{"compound": "CpH adsorbed on Al-terminated Al3Ti(110)", "method": "r2SCAN+rVV10//rev-vdW-DF2", "remark": "the same calculation in rev-vdW-DF2 missed its lab check", "adsorption energy (negative values indicate binding) [eV]": -0.85, "E_form using CH4 gas and H2 gas as references [eV]": 5.91}
{"compound": "HCOOH adsorbed on β-Si3N4(0001) with 6.0 OH and 6.0 NH per nm²", "system": "coverage 0.67 per nm², intact", "method": "ωB97M-V//r2SCAN+rVV10", "remark": "not checked against measurements; the surface is metastable, as it has a lower form", "E_ads (negative for stable adsorption) [eV]": -0.71}